Relaxed structures from a DFT study of the reaction O-SiHMe(OEt)* + O3 → O-SiMe(OEt)(OOOH)* (oxidant's insertion; following O-H* + SiHMe(OEt)2 → O-SiHMe(OEt)* + EtOH; the grafted Si is bonded to one O of the surface) on α-cristobalite SiO2(101) with 4.9 single silanols per nm²

They can include metastable forms and reference structures, such as a clean host or a free molecule. Learned potentials proposed many of the starting structures, and made any amorphous part.

A slab (C3H24O68Si33), relaxed in r2SCAN+rVV10 with the first 40 atoms held:
128
Lattice="12.8567 0 0 -2.0524 12.6918 0 0 0 25" pbc="T T F"
H 7.08 2.814 6
H 3.353 5.987 6
H -0.375 9.16 6
H 8.755 12.333 6
H 1.73 0.184 6.474
H 10.859 3.357 6.474
H 7.132 6.53 6.474
H 3.405 9.703 6.474
O 5.86 1.102 7.332
O 2.133 4.275 7.332
O 11.262 7.448 7.332
O 7.535 10.621 7.332
Si 6.589 2.542 7.355
Si 2.862 5.715 7.355
Si -0.866 8.888 7.355
Si 8.264 12.061 7.355
Si 2.254 0.294 7.843
O 9.266 0.518 7.774
Si 11.383 3.467 7.843
O 5.539 3.691 7.774
Si 7.656 6.64 7.843
O 1.812 6.864 7.774
Si 3.929 9.813 7.843
O 10.942 10.037 7.774
O 0 2.816 7.898
O 9.129 5.989 7.898
O 5.402 9.162 7.898
O 1.675 12.335 7.898
Si 5.232 0.017 8.345
O 2.383 1.84 8.29
Si 1.505 3.19 8.345
O 11.512 5.013 8.29
Si 10.634 6.363 8.345
O 7.785 8.186 8.29
Si 6.907 9.536 8.345
O 4.058 11.358 8.29
O 7.806 2.577 8.414
O 4.078 5.75 8.414
O 0.351 8.923 8.414
O 9.48 12.096 8.414
Si 9.109 1.72 8.854
O 10.408 2.678 8.863
Si 5.377 4.892 8.858
O 6.681 5.846 8.864
Si 1.65 8.064 8.851
O 2.952 9.021 8.865
Si 10.776 11.238 8.851
O -0.774 12.189 8.865
O 5.228 0.642 9.839
O 1.52 3.855 9.808
O 10.664 7.004 9.824
O 6.941 10.175 9.822
O 1.458 7.475 10.343
O 10.546 10.669 10.346
O 8.946 1.151 10.358
O 5.189 4.334 10.365
O 0.13 2.139 11.225
Si 0.865 3.583 11.248
O 9.199 5.341 11.229
O 5.482 8.506 11.227
Si 4.598 0.404 11.309
Si 9.989 6.754 11.261
Si 6.268 9.923 11.26
O 1.735 11.691 11.285
O -0.192 4.757 11.595
O 8.974 7.961 11.598
O 5.252 11.131 11.587
O 3.601 1.617 11.692
Si 9.419 1.368 11.894
Si 5.664 4.54 11.903
Si 1.934 7.685 11.876
Si 11.049 10.85 11.873
O -0.344 10.199 12.049
O 7.137 3.927 12.143
O 3.409 7.086 12.123
O 10.897 0.778 12.161
O 9.519 2.935 12.273
O 2.042 3.654 12.345
O 5.787 6.105 12.289
O 2.037 9.249 12.25
O -1.662 12.408 12.277
O 5.782 0.391 12.412
Si 12.456 1.121 12.38
Si 8.682 4.309 12.374
O 11.146 6.761 12.395
Si 4.949 7.482 12.372
O 7.425 9.939 12.389
Si 1.185 10.612 12.362
Si -0.393 5.889 12.736
O 8.363 0.581 12.829
Si 3.333 2.783 12.791
O 0.888 6.875 12.814
Si 8.74 9.075 12.752
O 10.012 10.072 12.845
Si 5.068 12.238 12.759
O 4.625 3.759 12.866
O -0.131 1.822 13.828
O 8.906 5.01 13.833
O 5.14 8.202 13.825
O 1.371 11.262 13.815
H 0.805 1.894 14.087
O 2.858 2.192 14.217
H 9.809 4.966 14.176
O -0.709 5.183 14.171
H 6.042 8.206 14.174
O 8.398 8.342 14.165
H 4.808 10.549 14.191
O 4.922 11.507 14.198
H -0.367 4.292 14.305
H 8.717 7.44 14.283
H 5.99 1.631 14.736
H 3.362 1.542 14.758
O 0.226 8.481 15.148
O 2.311 7.921 15.211
H -1.101 12.467 15.288
Si 1.161 11.525 15.405
H -1.158 10.715 15.475
O 1.137 7.744 15.635
O 3.897 0.294 15.762
C 5.838 1.729 15.812
C -0.637 11.619 15.797
H 5.228 2.615 15.995
H 1.903 10.493 16.173
H 3.76 12.306 16.197
H 6.813 1.881 16.279
C 5.189 0.49 16.379
H -0.8 11.742 16.869
H 5.027 0.594 17.456

A slab (C3H24O65Si33), relaxed in r2SCAN+rVV10 with the first 40 atoms held:
125
Lattice="12.8567 0 0 -2.0524 12.6918 0 0 0 25" pbc="T T F"
H 7.08 2.814 6
H 3.353 5.987 6
H -0.375 9.16 6
H 8.755 12.333 6
H 1.73 0.184 6.474
H 10.859 3.357 6.474
H 7.132 6.53 6.474
H 3.405 9.703 6.474
O 5.86 1.102 7.332
O 2.133 4.275 7.332
O 11.262 7.448 7.332
O 7.535 10.621 7.332
Si 6.589 2.542 7.355
Si 2.862 5.715 7.355
Si -0.866 8.888 7.355
Si 8.264 12.061 7.355
Si 2.254 0.294 7.843
O 9.266 0.518 7.774
Si 11.383 3.467 7.843
O 5.539 3.691 7.774
Si 7.656 6.64 7.843
O 1.812 6.864 7.774
Si 3.929 9.813 7.843
O 10.942 10.037 7.774
O 0 2.816 7.898
O 9.129 5.989 7.898
O 5.402 9.162 7.898
O 1.675 12.335 7.898
Si 5.232 0.017 8.345
O 2.383 1.84 8.29
Si 1.505 3.19 8.345
O 11.512 5.013 8.29
Si 10.634 6.363 8.345
O 7.785 8.186 8.29
Si 6.907 9.536 8.345
O 4.058 11.358 8.29
O 7.806 2.577 8.414
O 4.078 5.75 8.414
O 0.351 8.923 8.414
O 9.48 12.096 8.414
Si 9.109 1.72 8.854
O 10.408 2.678 8.864
Si 5.377 4.892 8.857
O 6.681 5.847 8.864
Si 1.65 8.064 8.852
O 2.952 9.02 8.864
Si 10.776 11.238 8.851
O -0.774 12.189 8.866
O 5.226 0.639 9.84
O 1.52 3.853 9.808
O 10.665 7.007 9.822
O 6.944 10.176 9.821
O 1.454 7.483 10.348
O 10.546 10.669 10.345
O 8.946 1.154 10.359
O 5.192 4.335 10.365
O 0.127 2.144 11.233
Si 0.863 3.589 11.249
O 9.2 5.341 11.225
O 5.469 8.514 11.219
Si 4.597 0.41 11.312
Si 9.988 6.756 11.257
Si 6.264 9.927 11.256
O 1.734 11.697 11.302
O -0.19 4.767 11.591
O 8.967 7.961 11.588
O 5.253 11.139 11.58
O 3.603 1.628 11.689
Si 9.417 1.37 11.896
Si 5.665 4.548 11.902
Si 1.923 7.684 11.885
Si 11.046 10.85 11.873
O 7.137 3.937 12.15
O 3.402 7.088 12.125
O -0.346 10.202 12.051
O 10.896 0.782 12.164
O 9.515 2.937 12.276
O 2.04 3.661 12.346
O 5.786 6.115 12.282
O 2.028 9.246 12.276
O -1.665 12.408 12.277
O 5.782 0.4 12.412
Si 12.455 1.123 12.385
Si 8.685 4.314 12.376
O 11.142 6.77 12.392
Si 4.942 7.488 12.366
O 7.417 9.935 12.391
Si 1.181 10.615 12.374
Si -0.4 5.893 12.738
Si 8.736 9.071 12.747
O 8.363 0.582 12.831
Si 3.334 2.793 12.789
O 0.878 6.88 12.827
O 10.005 10.071 12.84
Si 5.065 12.242 12.756
O 4.624 3.771 12.865
O -0.131 1.815 13.838
O 8.916 5.021 13.831
O 5.138 8.21 13.818
O 1.351 11.246 13.836
H 0.803 1.88 14.1
O 2.869 2.197 14.216
H 9.824 4.981 14.164
O -0.749 5.171 14.158
H 6.04 8.2 14.168
O 8.401 8.329 14.157
H 4.854 10.537 14.18
O 4.902 11.5 14.188
H -0.382 4.293 14.309
H 8.7 7.417 14.255
H 3.402 1.559 14.745
H 6.105 1.72 14.685
Si 1.306 11.548 15.433
H -0.995 12.388 15.431
O 4.037 0.338 15.69
H -0.96 10.655 15.746
C 5.925 1.838 15.755
H 5.283 2.708 15.901
C -0.458 11.6 15.966
H 2.127 10.543 16.146
H 6.883 2.034 16.24
H 3.903 12.424 16.197
C 5.303 0.594 16.34
H -0.549 11.796 17.036
H 5.108 0.722 17.408

A slab (C3H24O68Si33), relaxed in r2SCAN+rVV10 with the first 40 atoms held:
128
Lattice="12.8567 0 0 -2.0524 12.6918 0 0 0 25" pbc="T T F"
H 7.08 2.814 6
H 3.353 5.987 6
H -0.375 9.16 6
H 8.755 12.333 6
H 1.73 0.184 6.474
H 10.859 3.357 6.474
H 7.132 6.53 6.474
H 3.405 9.703 6.474
O 5.86 1.102 7.332
O 2.133 4.275 7.332
O 11.262 7.448 7.332
O 7.535 10.621 7.332
Si 6.589 2.542 7.355
Si 2.862 5.715 7.355
Si -0.866 8.888 7.355
Si 8.264 12.061 7.355
Si 2.254 0.294 7.843
O 9.266 0.518 7.774
Si 11.383 3.467 7.843
O 5.539 3.691 7.774
Si 7.656 6.64 7.843
O 1.812 6.864 7.774
Si 3.929 9.813 7.843
O 10.942 10.037 7.774
O 0 2.816 7.898
O 9.129 5.989 7.898
O 5.402 9.162 7.898
O 1.675 12.335 7.898
Si 5.232 0.017 8.345
O 2.383 1.84 8.29
Si 1.505 3.19 8.345
O 11.512 5.013 8.29
Si 10.634 6.363 8.345
O 7.785 8.186 8.29
Si 6.907 9.536 8.345
O 4.058 11.358 8.29
O 7.806 2.577 8.414
O 4.078 5.75 8.414
O 0.351 8.923 8.414
O 9.48 12.096 8.414
Si 9.112 1.723 8.847
Si 10.774 11.238 8.849
O 10.408 2.683 8.862
Si 5.378 4.89 8.853
O 6.678 5.849 8.863
Si 1.649 8.064 8.852
O 2.953 9.02 8.866
O -0.773 12.186 8.866
O 1.531 3.856 9.808
O 10.674 7.019 9.816
O 6.909 10.163 9.833
O 5.245 0.614 9.851
O 8.966 1.151 10.346
O 1.456 7.48 10.346
O 10.518 10.67 10.338
O 5.199 4.303 10.35
O 0.165 2.136 11.231
O 9.171 5.382 11.199
Si 9.989 6.777 11.248
Si 4.624 0.406 11.328
Si 0.885 3.587 11.254
O 5.458 8.567 11.333
Si 6.273 9.971 11.301
O 1.748 11.702 11.358
O -0.176 4.756 11.6
O 8.985 7.992 11.581
O 5.297 11.203 11.649
O 3.63 1.638 11.661
Si 9.463 1.413 11.866
Si 5.688 4.527 11.879
Si 1.919 7.676 11.885
Si 11.052 10.842 11.854
O -0.343 10.171 11.968
O 10.926 0.792 12.142
O 7.16 3.919 12.131
O 3.394 7.061 12.128
O 9.588 2.989 12.198
O 5.804 6.104 12.213
Si 8.704 4.328 12.343
O 2.039 9.239 12.27
O -1.636 12.396 12.26
Si 12.486 1.112 12.377
O 2.063 3.659 12.355
O 11.139 6.758 12.386
Si 4.935 7.45 12.376
O 7.454 9.968 12.402
Si 1.159 10.587 12.369
O 5.786 0.403 12.453
Si -0.402 5.886 12.739
O 8.388 0.701 12.821
Si 3.361 2.786 12.775
O 0.872 6.878 12.825
Si 8.758 9.086 12.755
Si 5.121 12.329 12.813
O 4.647 3.771 12.861
O 10.038 10.073 12.854
O -0.107 1.794 13.834
O 8.932 5.013 13.808
O 5.056 8.012 13.91
O 1.183 11.169 13.873
H 0.822 1.823 14.115
H 9.839 4.968 14.145
O 2.927 2.147 14.196
O -0.758 5.17 14.159
H 5.937 8.221 14.247
O 8.417 8.333 14.157
H -0.372 4.303 14.325
H 8.724 7.424 14.256
O 5.141 11.716 14.296
H 3.472 1.446 14.618
H 4.489 11.084 14.638
H 3.51 8.083 14.83
H 6.333 1.82 14.947
O 2.622 8.272 15.212
Si 1.715 11.347 15.385
O 4.285 0.21 15.462
O 3.145 10.501 15.628
H 5.081 2.783 15.752
C 5.833 2.008 15.898
O 2.939 9.171 16.233
C 5.223 0.737 16.436
H -0.464 11.495 16.448
H 0.151 9.836 16.48
H 6.576 2.382 16.605
C 0.429 10.884 16.6
H 3.94 12.677 16.616
H 4.679 0.922 17.367
H 0.778 11.027 17.623

A slab (C3H24O68Si33), relaxed in r2SCAN+rVV10 with the first 40 atoms held:
128
Lattice="12.8567 0 0 -2.0524 12.6918 0 0 0 25" pbc="T T F"
H 7.08 2.814 6
H 3.353 5.987 6
H -0.375 9.16 6
H 8.755 12.333 6
H 1.73 0.184 6.474
H 10.859 3.357 6.474
H 7.132 6.53 6.474
H 3.405 9.703 6.474
O 5.86 1.102 7.332
O 2.133 4.275 7.332
O 11.262 7.448 7.332
O 7.535 10.621 7.332
Si 6.589 2.542 7.355
Si 2.862 5.715 7.355
Si -0.866 8.888 7.355
Si 8.264 12.061 7.355
Si 2.254 0.294 7.843
O 9.266 0.518 7.774
Si 11.383 3.467 7.843
O 5.539 3.691 7.774
Si 7.656 6.64 7.843
O 1.812 6.864 7.774
Si 3.929 9.813 7.843
O 10.942 10.037 7.774
O 0 2.816 7.898
O 9.129 5.989 7.898
O 5.402 9.162 7.898
O 1.675 12.335 7.898
Si 5.232 0.017 8.345
O 2.383 1.84 8.29
Si 1.505 3.19 8.345
O 11.512 5.013 8.29
Si 10.634 6.363 8.345
O 7.785 8.186 8.29
Si 6.907 9.536 8.345
O 4.058 11.358 8.29
O 7.806 2.577 8.414
O 4.078 5.75 8.414
O 0.351 8.923 8.414
O 9.48 12.096 8.414
Si 9.111 1.722 8.849
Si 10.771 11.237 8.847
O 10.408 2.682 8.861
Si 5.378 4.89 8.852
O 6.677 5.849 8.864
Si 1.652 8.064 8.857
O 2.952 9.023 8.864
O -0.774 12.183 8.867
O 5.249 0.623 9.846
O 1.531 3.845 9.816
O 10.676 7.023 9.814
O 6.91 10.168 9.828
O 8.966 1.152 10.35
O 5.197 4.293 10.344
O 10.477 10.667 10.327
O 1.494 7.485 10.36
O 9.176 5.385 11.199
Si 9.989 6.783 11.246
Si 4.614 0.42 11.318
O 0.145 2.152 11.253
Si 0.886 3.592 11.267
O 5.448 8.59 11.34
Si 6.267 9.99 11.293
O 1.721 11.727 11.331
O 3.63 1.659 11.645
O -0.154 4.782 11.608
O 8.979 7.995 11.577
O 5.297 11.23 11.619
Si 11.03 10.837 11.834
Si 9.454 1.416 11.872
Si 5.687 4.533 11.87
Si 1.935 7.71 11.905
O -0.365 10.161 11.894
O 7.16 3.928 12.128
O 10.913 0.789 12.157
O 9.584 2.992 12.201
O 5.8 6.113 12.178
O 3.406 7.115 12.21
O -1.649 12.391 12.235
Si 8.704 4.334 12.343
O 2.023 9.283 12.261
Si 1.116 10.612 12.33
Si 12.476 1.106 12.384
O 2.058 3.65 12.377
O 11.139 6.772 12.383
Si 4.963 7.471 12.402
O 7.454 9.99 12.389
O 5.768 0.405 12.45
Si -0.393 5.915 12.742
Si 8.746 9.095 12.743
O 8.371 0.712 12.826
Si 3.37 2.79 12.779
O 0.872 6.918 12.835
Si 5.108 12.334 12.802
O 4.647 3.786 12.858
O 10.035 10.066 12.854
O 8.93 5.023 13.806
O 1.056 11.208 13.83
O -0.107 1.756 13.852
O 5.232 8.009 13.928
H 0.821 1.779 14.132
H 9.836 4.978 14.144
O 8.366 8.337 14.137
O 2.972 2.13 14.202
O -0.754 5.209 14.166
H 6.157 8.202 14.151
H 8.702 7.44 14.257
O 5.114 11.681 14.268
H -0.327 4.371 14.37
H 4.439 11.033 14.538
H 3.526 1.431 14.607
H 6.406 1.728 15.073
O 2.606 8.904 15.139
H 4.158 7.95 15.33
Si 1.689 11.283 15.314
O 3.063 10.327 15.373
O 4.329 0.112 15.462
H 5.132 2.636 15.91
O 3.391 8.102 15.934
C 5.888 1.858 16.024
C 5.271 0.556 16.47
H 0.172 9.767 16.47
H -0.442 11.425 16.494
C 0.458 10.814 16.587
H 3.985 12.481 16.593
H 6.614 2.192 16.766
H 4.732 0.675 17.415
H 0.861 10.943 17.592

A slab (C3H24O68Si33), relaxed in r2SCAN+rVV10 with the first 40 atoms held:
128
Lattice="12.8567 0 0 -2.0524 12.6918 0 0 0 25" pbc="T T F"
H 7.08 2.814 6
H 3.353 5.987 6
H -0.375 9.16 6
H 8.755 12.333 6
H 1.73 0.184 6.474
H 10.859 3.357 6.474
H 7.132 6.53 6.474
H 3.405 9.703 6.474
O 5.86 1.102 7.332
O 2.133 4.275 7.332
O 11.262 7.448 7.332
O 7.535 10.621 7.332
Si 6.589 2.542 7.355
Si 2.862 5.715 7.355
Si -0.866 8.888 7.355
Si 8.264 12.061 7.355
Si 2.254 0.294 7.843
O 9.266 0.518 7.774
Si 11.383 3.467 7.843
O 5.539 3.691 7.774
Si 7.656 6.64 7.843
O 1.812 6.864 7.774
Si 3.929 9.813 7.843
O 10.942 10.037 7.774
O 0 2.816 7.898
O 9.129 5.989 7.898
O 5.402 9.162 7.898
O 1.675 12.335 7.898
Si 5.232 0.017 8.345
O 2.383 1.84 8.29
Si 1.505 3.19 8.345
O 11.512 5.013 8.29
Si 10.634 6.363 8.345
O 7.785 8.186 8.29
Si 6.907 9.536 8.345
O 4.058 11.358 8.29
O 7.806 2.577 8.414
O 4.078 5.75 8.414
O 0.351 8.923 8.414
O 9.48 12.096 8.414
Si 9.111 1.722 8.849
Si 10.771 11.237 8.847
O 10.408 2.681 8.861
Si 5.377 4.89 8.852
O 6.677 5.849 8.864
Si 1.652 8.064 8.856
O 2.952 9.023 8.864
O -0.774 12.183 8.867
O 5.251 0.628 9.845
O 1.531 3.842 9.818
O 10.677 7.022 9.814
O 6.91 10.168 9.828
O 5.194 4.293 10.343
O 10.478 10.666 10.327
O 8.963 1.152 10.35
O 1.494 7.482 10.359
O 9.187 5.373 11.195
Si 9.992 6.775 11.246
Si 4.611 0.412 11.312
O 0.146 2.145 11.254
Si 0.888 3.585 11.27
O 5.455 8.578 11.334
Si 6.267 9.982 11.292
O 1.723 11.715 11.301
O -0.152 4.775 11.613
O 8.976 7.982 11.579
O 5.29 11.215 11.625
O 3.622 1.643 11.653
Si 11.031 10.833 11.835
Si 9.45 1.406 11.875
Si 5.686 4.526 11.868
Si 1.936 7.706 11.903
O -0.363 10.158 11.895
O 7.162 3.924 12.118
O 10.912 0.782 12.156
O 9.58 2.981 12.213
O 5.799 6.105 12.185
O 3.408 7.112 12.209
O -1.651 12.386 12.241
Si 8.704 4.327 12.34
O 2.026 9.278 12.258
Si 1.123 10.612 12.315
Si 12.474 1.101 12.385
O 2.061 3.642 12.379
O 11.142 6.768 12.383
Si 4.965 7.465 12.401
O 7.455 9.982 12.388
O 5.759 0.392 12.452
Si -0.391 5.911 12.744
Si 8.746 9.086 12.742
O 8.368 0.693 12.825
Si 3.371 2.779 12.784
O 0.875 6.914 12.834
Si 5.1 12.322 12.805
O 4.65 3.773 12.855
O 10.037 10.056 12.852
O 8.925 5.026 13.801
O 1.086 11.232 13.803
O -0.113 1.753 13.853
O 5.235 8.013 13.924
H 0.815 1.782 14.134
H 9.828 4.978 14.144
H 6.16 8.206 14.145
O 8.368 8.329 14.137
O 2.975 2.133 14.213
O -0.75 5.209 14.17
H 8.692 7.427 14.249
O 5.095 11.671 14.272
H -0.328 4.367 14.372
H 3.491 1.406 14.618
H 4.404 11.046 14.557
O 2.612 8.917 15.151
H 4.173 7.975 15.324
Si 1.63 11.263 15.325
O 3.029 10.35 15.43
O 4.196 0.107 15.559
O 3.407 8.115 15.932
H 6.164 0.28 16.148
H 0.001 9.683 16.203
H 5.129 1.69 16.419
H -0.553 11.348 16.403
C 5.181 0.602 16.494
C 0.318 10.693 16.471
H 0.659 10.679 17.506
C 4.914 0.145 17.909
H 2.959 11.754 17.999
H 3.917 0.443 18.237
H 5.645 0.599 18.579

A slab (C3H24O68Si33), relaxed in r2SCAN+rVV10 with the first 40 atoms held:
128
Lattice="12.8567 0 0 -2.0524 12.6918 0 0 0 25" pbc="T T F"
H 7.08 2.814 6
H 3.353 5.987 6
H -0.375 9.16 6
H 8.755 12.333 6
H 1.73 0.184 6.474
H 10.859 3.357 6.474
H 7.132 6.53 6.474
H 3.405 9.703 6.474
O 5.86 1.102 7.332
O 2.133 4.275 7.332
O 11.262 7.448 7.332
O 7.535 10.621 7.332
Si 6.589 2.542 7.355
Si 2.862 5.715 7.355
Si -0.866 8.888 7.355
Si 8.264 12.061 7.355
Si 2.254 0.294 7.843
O 9.266 0.518 7.774
Si 11.383 3.467 7.843
O 5.539 3.691 7.774
Si 7.656 6.64 7.843
O 1.812 6.864 7.774
Si 3.929 9.813 7.843
O 10.942 10.037 7.774
O 0 2.816 7.898
O 9.129 5.989 7.898
O 5.402 9.162 7.898
O 1.675 12.335 7.898
Si 5.232 0.017 8.345
O 2.383 1.84 8.29
Si 1.505 3.19 8.345
O 11.512 5.013 8.29
Si 10.634 6.363 8.345
O 7.785 8.186 8.29
Si 6.907 9.536 8.345
O 4.058 11.358 8.29
O 7.806 2.577 8.414
O 4.078 5.75 8.414
O 0.351 8.923 8.414
O 9.48 12.096 8.414
Si 9.111 1.722 8.847
Si 10.774 11.237 8.848
O 10.408 2.682 8.861
Si 5.377 4.89 8.854
O 6.677 5.849 8.864
Si 1.649 8.064 8.851
O 2.953 9.019 8.866
O -0.773 12.186 8.866
O 1.53 3.853 9.81
O 10.674 7.019 9.816
O 6.907 10.164 9.832
O 5.248 0.615 9.85
O 8.967 1.145 10.345
O 5.197 4.302 10.35
O 1.456 7.481 10.346
O 10.516 10.664 10.335
O 0.169 2.134 11.238
O 9.18 5.377 11.202
Si 4.629 0.401 11.328
Si 0.891 3.583 11.26
Si 9.993 6.774 11.25
O 5.473 8.56 11.337
Si 6.28 9.969 11.304
O 1.757 11.694 11.348
O -0.168 4.753 11.61
O 8.988 7.986 11.589
O 3.631 1.628 11.662
O 5.298 11.195 11.658
Si 11.059 10.834 11.847
Si 9.469 1.405 11.863
Si 5.693 4.518 11.878
Si 1.927 7.674 11.881
O -0.335 10.162 11.948
O 10.931 0.78 12.136
O 7.167 3.91 12.119
O 3.402 7.057 12.116
O 9.596 2.981 12.194
O 5.81 6.095 12.217
O -1.626 12.389 12.249
Si 8.71 4.319 12.341
O 2.049 9.237 12.271
Si 12.491 1.101 12.376
O 2.072 3.653 12.357
O 11.146 6.757 12.385
Si 4.943 7.442 12.375
O 7.467 9.973 12.398
Si 1.164 10.582 12.358
O 5.789 0.399 12.454
Si -0.394 5.889 12.744
O 8.394 0.695 12.819
Si 3.367 2.777 12.777
O 0.883 6.878 12.824
Si 8.765 9.086 12.758
Si 5.125 12.326 12.818
O 4.656 3.76 12.86
O 10.051 10.065 12.852
O -0.104 1.767 13.839
O 8.931 4.997 13.809
O 5.053 8.002 13.911
O 1.175 11.171 13.86
H 0.825 1.8 14.12
O 2.935 2.14 14.2
H 9.834 4.947 14.152
O -0.753 5.188 14.17
O 8.417 8.343 14.163
H 8.741 7.443 14.279
H 5.931 8.21 14.256
O 5.143 11.721 14.304
H -0.328 4.348 14.373
H 3.469 1.433 14.622
H 4.494 11.084 14.643
H 3.509 8.044 14.825
H 6.346 1.765 15.094
O 2.631 8.234 15.23
Si 1.703 11.306 15.378
O 4.247 0.175 15.498
O 3.145 10.473 15.59
H 5.051 2.731 15.826
C 5.792 1.954 16.014
O 2.975 9.15 16.224
H 0.173 9.727 16.419
C 5.147 0.685 16.513
H -0.478 11.371 16.452
C 0.429 10.776 16.579
H 3.849 12.616 16.721
H 6.493 2.324 16.764
H 4.566 0.867 17.423
H 0.776 10.885 17.608
